Compound & System & Method & Remark & Result \\
\hline
C_i in a stack of amorphous SiO₂ between Mo(110) electrodes at 1.8 excess O per square nanometre & interface 1, outermost electrode plane, sheet density 8.9×10¹³ cm⁻² & HSE & one site in one model; includes a wider rearrangement of the stack; not checked against measurements & formation energy at the electrode's Fermi level (against graphite) -0.55 eV \\
reaction Rh(acac)* + H* → Rh* + Hacac* on Si-terminated MnP-type RhSi(011) (axes b < a < c) & Hacac: acetylacetone (enol), acac: acetylacetonate & rev-vdW-DF2 & this method puts whole depositions too far uphill & energy of reaction with all species adsorbed separately 1.29 eV \\
Sn-doped Σ9 (114)[11̄0] symmetric tilt grain boundary in bcc Mo & 1 solute atom per 0.84 nm² & RPBE & only its sign in r2SCAN was checked against measurements & ΔW_sep per solute atom (Rice-Wang), as-cleaved solute site, negative for embrittlement -1.19 eV \\
amorphous InGaZnO₄ & O atom (neighbours Ga at 1.92 Å (which has 4 O), Zn at 1.98 Å (5 O), In at 2.23 Å (5 O), In at 2.35 Å (5 O); 2.49 Å from the defect) at interstitial H (charge -1; as H on metal; nearest metals In at 1.9 Å, Ga at 2.0 Å, Zn at 2.6 Å, Ga at 3.1 Å and Zn at 3.4 Å) & HSE06 on r2SCAN geometries & such values missed their lab check; a learned potential made the glass; usually not the lowest form at this charge & ¹⁷O C_Q 3.73 MHz; EFG asymmetry parameter η 0.81 \\
bare TiN(100) versus amorphous SiO2 with 4.1 OH per nm² & initial uptake of RuO4 after the inhibitor butanethiol (100 Pa; a layer with a one-molecule gap in each cell wherever it stays), precursor at 10 Pa & transition-state theory on r2SCAN+rVV10 (no better than guessing on published processes) & this method missed its lab check on sticking probabilities; first steps on ideal surfaces, not a film's selectivity; one patch of a glass that a learned potential made; the limits are for a further step that takes 1 s or no time; the slab has a lower form; this approach missed its lab check on selectivity; uptake on TiN(100) is rough & lower limit of the base-10 logarithm of the rate of uptake on TiN(100) relative to that on SiO₂ at 150 °C 11.1; lower limit of the base-10 logarithm of the rate of uptake on TiN(100) relative to that on SiO₂ at 250 °C 9.3; lower limit of the base-10 logarithm of the rate of uptake on TiN(100) relative to that on SiO₂ at 350 °C 8.0; upper-bound log10 uptake-rate ratio TiN(100)/SiO₂ at 150 °C 23.1; upper-bound log10 uptake-rate ratio TiN(100)/SiO₂ at 250 °C 21.3; upper-bound log10 uptake-rate ratio TiN(100)/SiO₂ at 350 °C 20.0 \\
amorphous SiO2 with 4.1 OH per nm² & reaction O-Si(nPr)(OMe)2* + H2O → O-Si(nPr)(OH)(OMe)* + MeOH (co-reactant's ligand exchange; following O-H* + Si(nPr)(OMe)3 → O-Si(nPr)(OMe)2* + MeOH; the grafted Si is bonded to one O of the surface), 1.45 nm² cell & rev-vdW-DF2//r2SCAN+rVV10 & r2SCAN+rVV10 missed its lab check on barriers; one patch of a glass that a learned potential made & activation energy with respect to the adsorbed reactant 0.99 eV; transition-state energy relative to the separated reactants 0.67 eV; reverse barrier height with respect to the products in their adsorbed state 0.79 eV; max(Ej − Ei) over all states i and later states j of the reaction path, including the desorbed state 0.99 eV \\
step *Ru(acac)3 + *O → *Ru(CH₃C(O)CHC(CH₂)O)(acac)2 + *OH on the (0001) facet of ruthenium & acac: acetylacetonate & optB88-vdW//rev-vdW-DF2 & this method puts whole depositions too far uphill; an adsorbed state has a lower form, perhaps behind a barrier; close to its periodic image, so may depend on the cell's size & energy of reaction with all species adsorbed separately -0.96 eV \\
amorphous InGaZnO_x (In/Ga/Zn molar ratio 1/3/6) & Zn atom (bonded to 4 O; 2.40 Å from the defect) at interstitial H (charge -1; as a hydroxyl; nearest metals Zn at 2.4 Å, Zn at 2.5 Å, Ga at 2.8 Å, Ga at 2.9 Å and Zn at 2.9 Å) & HSE06 on r2SCAN geometries & such values missed their lab check; a learned potential made the glass; it may ionize in a larger cell; metals trap two of the electrons, and in HSE06 such forms are almost never as stable as charge +1 & ⁶⁷Zn quadrupole coupling constant (C_Q) -18.5 MHz \\
Fe_3 on graphene & lowest-lying isomer found, unreacted with the support & r2SCAN+rVV10 & this method missed its lab check & average adatom–adatom binding energy per atom of the cluster, isolated-adatom reference (positive = attractive) 1.26 eV; energy cost of splitting off one atom as an isolated adatom 2.23 eV; formation energy per atom relative to the bulk metal 2.98 eV; energy released per atom on forming the adsorbed cluster from free gas-phase atoms (positive if exothermic) 1.91 eV \\
bare (111)-oriented Cu₂O surface & ordered monolayer of the thiol C11H24S (R-SH → RS* + H*, R = undecyl, H* on a surface anion) & optB88-vdW on rev-vdW-DF2 geometries & not checked against measurements; a non-stoichiometric surface may be more stable; a small difference, which magnifies errors; at one density or more, the molecules pull a cation off the surface, and may etch it; at one density or more, includes a rearrangement of the surface & energy change per molecule added on taking the packing density from 3.23 to 4.84 per nm² (negative if energy is released) -3.0 eV \\
non-crystalline HfO₂ carrying 6.7 fluorine atoms per nm² of surface & C atom (bonded to 3 H and Si; one of 3 alike) of intact adsorbed SiMe3(NMe2), θ = 0.84 nm⁻² & HSE06 ΔSCF on r2SCAN+rVV10 geometries & not checked against measurements; one small patch, and a learned potential made the glass; the surface is metastable, as it has a lower form & C 1s core-level shift (CLS) from the C site with 3 H and one Si as nearest neighbors in an isolated DMATMS molecule 0.58 eV \\
clean platinum (111) surface & reaction Mo(cht)(CO)3 → Mo(cht)(CO)2* + CO* (Mo(cht)(CO)3 = tricarbonyl(cycloheptatriene)molybdenum), 1.07 nm² surface unit cell & optB88-vdW//r2SCAN+rVV10 & r2SCAN+rVV10 missed its lab check on barriers; a lower, reacted state exists; crowded by its periodic images; its electronic state is in doubt; the adsorbed molecule has a nearly broken bond & energy barrier with respect to the adsorbed state 0.59 eV \\
reaction C6H6* → cyclo[CCHCHCHCHCH]* + H* on Si-terminated TiSi(210) (axes b < c < a) & - & rev-vdW-DF2 & not checked against measurements & energy of reaction with all species adsorbed separately 0.13 eV \\
AlN(101̄0) surface with each top-layer Al capped by one NH₂ and each top-layer N by one H & band of the Al-N stretch of NH2 bonded to Al (mixed with the motion of the slab's own bonds; one mode per cell) at the reacting site after the step N-H* + Hf(NMe2)4 → N-Hf(NMe2)3* + HNMe2, 0.9 nm² supercell & r2SCAN+rVV10 & the product may have lower forms & mean bond length ⟨r⟩ of the stretching bonds 1.828 angstrom \\
the gas-phase oxidative addition CoCp(CO) + CH4 → CoH(CH3)Cp(CO) & - & transition-state theory with Eckart tunneling on r2SCAN-D4//ωB97X-D3(BJ) & the same calculation in ωB97M-V missed its lab check on rates; needs a change of spin, so may be far slower; may be far slower at low pressure & decadic logarithm of the infinite-pressure rate coefficient in cm³ s⁻¹ molecule⁻¹ for the singlet route at 100 °C -19.3; decadic logarithm of the infinite-pressure rate coefficient in cm³ s⁻¹ molecule⁻¹ for the singlet route at 200 °C -18.1; decadic logarithm of the infinite-pressure rate coefficient in cm³ s⁻¹ molecule⁻¹ for the singlet route at 300 °C -17.3; decadic logarithm of the infinite-pressure rate coefficient in cm³ s⁻¹ molecule⁻¹ for the singlet route at 400 °C -16.7 \\
amorphous In-Ga-Zn oxide (In:Ga:Zn = 3:1:2) & In atom (with a share of the trapped electrons; neighbours O at 2.06, 2.15 and 2.16 Å; nearest metal In at 2.87 Å; 1.28 Å from the defect) at an O vacancy holding one H (charge -1; as H on metal; the missing O was bonded to 2 In and 2 Zn; nearest metals In at 1.3 Å, In at 1.7 Å, In at 2.8 Å, Zn at 3.8 Å and Ga at 3.8 Å) & LAK ΔSCF on r2SCAN geometries & not checked against measurements; a learned potential made the glass; metals trap two of the electrons, and in HSE06 such forms are almost never as stable as charge +1; without the cell's charged background, about 0.2 eV higher per unit of positive charge & XPS chemical shift ΔEb of the In 3d level relative to its mean in the defect-free film -0.55 eV \\
P21/c monoclinic phase of ZrO₂ with Er dopants at 12.5% of cation sites and charge-neutralizing O vacancies at 3.12% of sites & fully relaxed, single Zr₂₈Er₄O₆₂ SQS & r2SCAN+rVV10 & - & effective coordination number of erbium 6.6; average bond length of Er 2.269 angstrom; effective coordination number of zirconium 6.5; average bond length of Zr 2.135 angstrom; effective coordination number of oxygen 3.4; average bond length of O 2.147 angstrom \\
an O vacancy near the interface of amorphous Al2O3 on amorphous In3GaZn2O8 & 3.9 Å into the amorphous In3GaZn2O8 from interface 1, at a site bonded to 1 Ga + 2 In + 1 Zn, Fermi level at the VBM of amorphous In3GaZn2O8, against O2 molecules & r²SCAN & one site in one model; a charge may be bound only by the small cell; not checked against measurements & formation energy of the defect with charge q = +1 2.00 eV \\
the reaction CH2CNCH* → CH2CNC* + H* on Ir(111) & - & rev-vdW-DF2 & this method missed its lab check & activation energy (Ea) relative to the adsorbed reactant state 0.64 eV \\
NH₂/NH-terminated β-Si₃N₄(0001) (6.0 NH₂ nm⁻², 6.0 NH nm⁻²) & band of the C-H stretch of CH3 bonded to N (the higher in wavenumber of 2 such; 2 modes per cell) at the reacting site after the step N-H* + SiMe3(NMe2) → N-SiMe2(NMe2)* + CH4, 1.5 nm² supercell & GGA-PBEsol & such values missed their lab check in r2SCAN+rVV10; the product may have lower forms & intensity-weighted average harmonic wavenumber 2910 cm⁻¹ \\
gaseous Fe(CO)2(NO)2 & name: dicarbonyldinitrosyliron & ωB97X-D3(BJ) & - & energy of zero-point vibrations 0.826 eV \\
F-adsorbed Al(110) (θ = 8.9 F/nm², initially adsorbate-free surface) & removal of one surface atom as AlF3(g), surface unit cell of 0.90 nm² & RPBE//r2SCAN+rVV10 & not checked against measurements; a rebuilt layer, which a real surface needn't reach; an upper bound & ΔE_rem (minimum over sites found, any ligands supplied by the surface) 1.32 eV \\
A-La₂O₃ & lanthanum-site zirconium, each chemical potential set to the energy per atom of the pure element & rev-vdW-DF2 with HSE06 band edges & a lower state may be missing; not checked against measurements & energy of defect formation with the Fermi level at the gap centre 0.06 eV; favoured charge state with the Fermi energy at the middle of the band gap 1 e \\
amorphous Ta₂O₅ with 4.7×10¹⁴ OH/cm² & tetrakis(dimethylamido)hafnium adsorbed on a full inhibitor layer of acetylacetone (enol) (bound by Hacac + OH* → C5H7O2* + H2O; 3.1 per nm²), supercell area 1.27 nm², p_gas = 10 Pa & transition-state theory on HSE06-D3(BJ)//r2SCAN+rVV10 & not checked against measurements; one patch of a glass that a learned potential made; the slab has a lower form; with estimated vibrations & log10 of the equilibrium fractional coverage of the molecular (non-dissociated) precursor state at 250 °C, ignoring its reactions -7.5 \\